compound  symmetry  case  functional  computed electronic band gap [eV]
CAuClSe  #63  -0.5% biaxial strain in the (010) plane  HSE06+D3  3.0